Calculated properties

| Formula | System | Theory | Remark | Result |
|---|---|---|---|---|
| reaction Al(CH3CH(CH2)CH3)2(Me-amd)* → Al(CH3CH(CH2)CH3)(Me-amd)* + CH3CH(CH2)CH3* on Al-terminated NiAl(100) | Me-amd: N,N'-dimethylacetamidinate | optB88-vdW//rev-vdW-DF2 | the same calculation in rev-vdW-DF2 missed its lab check; the saddle is mainly another motion than the bond's breaking | activation energy (E<sub>a</sub>) relative to the adsorbed reactant state 0.12 eV; E<sub>TS</sub> − E(gas-phase reactant) -3.11 eV |
| the reaction Ir(acac)(CO)2* → Ir(CH3C(O)CC(CH3)O)(CO)2* + H* on Ir(111) precovered with 23.0 B per nm² | 1.61 nm² cell, acac: acetylacetonate | r2SCAN+rVV10//rev-vdW-DF2 | the same calculation in rev-vdW-DF2 missed its lab check on clean surfaces' barriers; the layer has a lower arrangement that the search missed; the search may have missed a lower arrangement of the layer | activation energy (E<sub>a</sub>) relative to the adsorbed reactant state 2.50 eV; E<sub>TS</sub> − E(gas-phase reactant) -0.33 eV; transition-state destabilization relative to the clean surface, both energies referenced to the gas (positive = less stable) 2.25 eV |
| CH<sub>3</sub>CH<sub>2</sub>OH* → CH<sub>3</sub>CH<sub>2</sub>O* + H* on Mo(110) precovered with 8.9 Cl/nm² | 1.12 nm² cell | optB88-vdW//rev-vdW-DF2 | the same calculation in rev-vdW-DF2 missed its lab check on clean surfaces' barriers | activation energy (E<sub>a</sub>) relative to the adsorbed reactant state 0.83 eV; E<sub>TS</sub> − E(gas-phase reactant) 0.49 eV |
| the reaction SiH3CH3* → CH3* + SiH3* on Si-terminated IrSi(011) (axes b < a < c) precovered with 7.6 Si per nm² | 1.57 nm² cell | rev-vdW-DF2 | this method missed its lab check on clean surfaces' barriers; the surface itself rearranges | activation energy (E<sub>a</sub>) relative to the adsorbed reactant state 1.54 eV; transition-state energy relative to the separately adsorbed products 2.40 eV; E<sub>TS</sub> − E(gas-phase reactant) 1.15 eV |
| SiH<sub>2</sub>I<sub>2</sub>* → SiHI<sub>2</sub>* + H* over Ni-terminated δ-Ni<sub>2</sub>Si(100) (axes b < a < c) in the presence of 5.7 Cl per nm² | 1.05 nm² cell | r2SCAN+rVV10//rev-vdW-DF2 | the same calculation in rev-vdW-DF2 missed its lab check on clean surfaces' barriers; an adsorbed state may be short-lived; it may split as it lands | activation energy (E<sub>a</sub>) relative to the adsorbed reactant state 0.01 eV |
| the reaction H2* → 2 H* on Al-terminated Al3Ta(110) precovered with 2.9 I per nm² | 1.4 nm² cell | RPBE//rev-vdW-DF2 | the saddle is mainly another motion than the bond's breaking | activation energy (E<sub>a</sub>) relative to the adsorbed reactant state 0.82 eV; transition-state energy relative to the separately adsorbed products 1.27 eV; E<sub>TS</sub> − E(gas-phase reactant) 0.85 eV |
| cleavage of Nb(CH<sub>3</sub>)<sub>3</sub>Cl<sub>2</sub>* into Nb(CH<sub>2</sub>)(CH<sub>3</sub>)<sub>2</sub>Cl<sub>2</sub>* + H* on a NbSi<sub>2</sub>(10-12) slab terminated by Si and pre-covered by 3.3 N(CH<sub>3</sub>)<sub>2</sub> per nm² | 1.53 nm² cell | optB88-vdW//rev-vdW-DF2 | the same calculation in rev-vdW-DF2 missed its lab check on clean surfaces' barriers; the layer rearranges into a higher form than its reference, and a lower one may exist; the search may have missed a lower arrangement of the layer | activation energy (E<sub>a</sub>) relative to the adsorbed reactant state 0.49 eV; E<sub>TS</sub> − E(gas-phase reactant) -0.28 eV; transition-state destabilization relative to the clean surface, both energies referenced to the gas (positive = less stable) 0.79 eV |
| Al(CH<sub>3</sub>)<sub>2</sub>Cl<sub>2</sub>* → Al(CH<sub>3</sub>)Cl<sub>2</sub>* + CH<sub>3</sub>* on Al-terminated Ni<sub>2</sub>Al<sub>3</sub>(10-11) | - | optB88-vdW//rev-vdW-DF2 | the same calculation in rev-vdW-DF2 missed its lab check | activation energy (E<sub>a</sub>) relative to the adsorbed reactant state 0.44 eV |
| dissociation of Si<sub>3</sub>H<sub>8</sub>* into SiH<sub>3</sub>SiH<sub>2</sub>SiH<sub>2</sub>* and H* on the Si-terminated C54 TiSi<sub>2</sub>(111) surface precovered with 8.8 Br atoms/nm² | 1.36 nm² cell | optB88-vdW//rev-vdW-DF2 | the same calculation in rev-vdW-DF2 missed its lab check on clean surfaces' barriers; the surface itself rearranges; the layer rearranges into a lower form than its reference; it may split as it lands; the layer has a lower arrangement that the search missed; counts from the reactant's rearranged layer; the top may be too high, as its layer is in a higher form than the reactant's; the search may have missed a lower arrangement of the layer; may include a further rebuilding of the surface; the layer is metastable | activation energy (E<sub>a</sub>) relative to the adsorbed reactant state 2.32 eV |
| reaction AlH(CH<sub>3</sub>)* → Al(CH<sub>3</sub>)* + H* on Al-terminated D023-ZrAl<sub>3</sub>(110) | - | optB88-vdW//rev-vdW-DF2 | the same calculation in rev-vdW-DF2 missed its lab check | activation energy (E<sub>a</sub>) relative to the adsorbed reactant state 0.26 eV |
| splitting of Ru(CH<sub>3</sub>)Cl(CO)<sub>3</sub>* into RuCl(CO)<sub>3</sub>* + CH<sub>3</sub>* on the mixed aluminum/ruthenium-terminated RuAl(110) surface | - | r2SCAN+rVV10//rev-vdW-DF2 | the same calculation in rev-vdW-DF2 missed its lab check; the slab's lower magnetic state isn't used | activation energy (E<sub>a</sub>) relative to the adsorbed reactant state 1.20 eV |
| CHCH(CH)O* dissociation into CHCHO* and CH* on Rh(100) | - | r2SCAN+rVV10//rev-vdW-DF2 | the same calculation in rev-vdW-DF2 missed its lab check | activation energy (E<sub>a</sub>) relative to the adsorbed reactant state 0.45 eV |
| the reaction MoBr3* → MoBr2* + Br* on Si-terminated Mo3Si(110) precovered with 17.7 Si per nm² | 1.35 nm² cell | optB88-vdW//rev-vdW-DF2 | the same calculation in rev-vdW-DF2 missed its lab check on clean surfaces' barriers; the surface itself rearranges; an adsorbed state may be short-lived; the search may have missed a lower arrangement of the layer | activation energy (E<sub>a</sub>) relative to the adsorbed reactant state 0.14 eV |
| dissociation of adsorbed Al(CH<sub>3</sub>)Cl into adsorbed Al(CH<sub>3</sub>) and Cl on Ni(111) | - | r2SCAN+rVV10//rev-vdW-DF2 | the same calculation in rev-vdW-DF2 missed its lab check; the saddle is mainly another motion than the bond's breaking | activation energy (E<sub>a</sub>) relative to the adsorbed reactant state 0.05 eV |
| the reaction Sc(MeCp)* → Sc(cyclo[C(CH2)CHCHCHCH])* + H* on Sc/Si-terminated ScSi(010) (axes c < a < b) | - | rev-vdW-DF2 | this method missed its lab check; the barrier may be too low, as DFT didn't follow the whole path | activation energy (E<sub>a</sub>) relative to the adsorbed reactant state 0.46 eV |
| CH<sub>3</sub>C(CH<sub>2</sub>)NCH<sub>2</sub>(ads) → CH<sub>3</sub>C(CH<sub>2</sub>)NCH(ads) + H(ads) on NiSi(010) (Ni/Si termination, b < a < c) | - | optB88-vdW//rev-vdW-DF2 | the same calculation in rev-vdW-DF2 missed its lab check | activation energy (E<sub>a</sub>) relative to the adsorbed reactant state 1.55 eV; E<sub>TS</sub> − E(gas-phase reactant) -1.88 eV |
| SiHCl<sub>3</sub>(ad) → SiCl<sub>3</sub>(ad) + H(ad) on RuSi(110) (CsCl prototype, Ru/Si-terminated) with CO precoverage 6.2 nm⁻² | 0.97 nm² cell | r2SCAN+rVV10//rev-vdW-DF2 | the same calculation in rev-vdW-DF2 missed its lab check on clean surfaces' barriers; DFT didn't follow the whole path | activation energy (E<sub>a</sub>) relative to the adsorbed reactant state 0.29 eV; E<sub>TS</sub> − E(gas-phase reactant) -0.37 eV |
| reaction Zr(CH3O)(MeCp)(CH3)* → Zr(CH3O)(CH3)* + (MeCp)* on Si-terminated ZrSi2(021) (axes c < a < b) | - | optB88-vdW//rev-vdW-DF2 | the same calculation in rev-vdW-DF2 missed its lab check | activation energy (E<sub>a</sub>) relative to the adsorbed reactant state 2.01 eV |
| reaction Cu(hfac)(vtms)* → Cu(hfac)* + vtms* on Al/Cu-terminated η2-CuAl(001) (axes b < c < a) | hfac: hexafluoroacetylacetonate, vtms: vinyltrimethylsilane, SiC5H12 | RPBE//rev-vdW-DF2 | it probably has a faster way to split; only an estimate, as no saddle converged | activation energy (E<sub>a</sub>) relative to the adsorbed reactant state 0.27 eV; E<sub>TS</sub> − E(gas-phase reactant) -0.99 eV |
| reaction Ru(CH2CHCHCH2)(PhEt)* → Ru(cyclo[C(CH2CH2)CHCHCHCHCH])(CH2CHCHCH2)* + H* on Ru(10-15) precovered with 11.8 H per nm² | 1.69 nm² cell, PhEt: ethylbenzene | r2SCAN+rVV10//rev-vdW-DF2 | the same calculation in rev-vdW-DF2 missed its lab check on clean surfaces' barriers; an adsorbate's ring lies on the surface, and has nearly left its metal | activation energy (E<sub>a</sub>) relative to the adsorbed reactant state 1.13 eV |
| decomposition of adsorbed SiH<sub>3</sub>Br to adsorbed SiH<sub>2</sub>Br and adsorbed H on silicon-terminated HfSi(210) (indexed with b < c < a) | - | optB88-vdW//rev-vdW-DF2 | the same calculation in rev-vdW-DF2 missed its lab check; it probably has a faster way to split | activation energy (E<sub>a</sub>) relative to the adsorbed reactant state 0.32 eV; E<sub>TS</sub> − E(gas-phase reactant) -1.35 eV |
| reaction Hf(CH3O)(MeCp)2(NH)* → Hf(CH3O)(MeCp)2* + NH* on Hf/N-terminated HfN(100) | - | RPBE//rev-vdW-DF2 | - | activation energy (E<sub>a</sub>) relative to the adsorbed reactant state 1.45 eV |
| transfer of one chlorine atom from AlCl₃* to the surface, leaving AlCl₂*, on Al/Co-terminated CoAl(110) at an initial coverage of 14.3 Al* per nm² | lateral cell area: 0.91 nm² | RPBE//rev-vdW-DF2 | - | activation energy (E<sub>a</sub>) relative to the adsorbed reactant state 0.13 eV; E<sub>TS</sub> − E(gas-phase reactant) -1.49 eV |
| the reaction Co(CH3CH(CH3)NC(CH3)NC(CH3)CH3)* → Co* + CH3CH(CH3)NC(CH3)NC(CH3)CH3* on Co/Si-terminated CoSi(100) | - | RPBE//rev-vdW-DF2 | the path may rise further; only an estimate, as no saddle converged | activation energy (E<sub>a</sub>) relative to the adsorbed reactant state 1.01 eV |
| splitting of SiClN(CH<sub>3</sub>)<sub>2</sub>* into N(CH<sub>3</sub>)<sub>2</sub>* + SiCl* on the mixed cobalt/silicon-terminated CoSi<sub>2</sub>(110) surface | - | RPBE//rev-vdW-DF2 | - | activation energy (E<sub>a</sub>) relative to the adsorbed reactant state 0.32 eV |
| cleavage of SiH<sub>3</sub>Cl* into SiH<sub>2</sub>Cl* + H* on a NiSi<sub>2</sub>(111) slab terminated by Si and pre-covered by 7.8 CO per nm² | 1.15 nm² cell | RPBE//rev-vdW-DF2 | the surface itself rearranges; the layer rearranges into a lower form than its reference; an adsorbed state may be short-lived; the layer has a lower arrangement that the search missed; counts from the reactant's rearranged layer; the layer is metastable; the reactant is unbound in this method, so this means little | activation energy (E<sub>a</sub>) relative to the adsorbed reactant state 1.37 eV |
| reaction Mo(CO)<sub>2</sub>* → Mo(CO)* + CO* on Mo/Si-terminated tetragonal MoSi<sub>2</sub>(110) | - | rev-vdW-DF2 | this method missed its lab check | activation energy (E<sub>a</sub>) relative to the adsorbed reactant state 0.74 eV |
| reaction H<sub>2</sub>* → 2 H* on Al/Rh-terminated RhAl(110) precovered with 3.0 N(CH<sub>3</sub>)<sub>2</sub> per nm² | 1.01 nm² cell | optB88-vdW//rev-vdW-DF2 | the same calculation in rev-vdW-DF2 missed its lab check on clean surfaces' barriers; it may split as it lands | activation energy (E<sub>a</sub>) relative to the adsorbed reactant state 0.03 eV |
| dissociation of adsorbed SiCl<sub>3</sub>I into SiCl<sub>3</sub>* and I* on Si-terminated Mo<sub>5</sub>Si<sub>3</sub>(110) | - | optB88-vdW//rev-vdW-DF2 | the same calculation in rev-vdW-DF2 missed its lab check | activation energy (E<sub>a</sub>) relative to the adsorbed reactant state 0.19 eV; E<sub>TS</sub> − E(gas-phase reactant) -0.50 eV |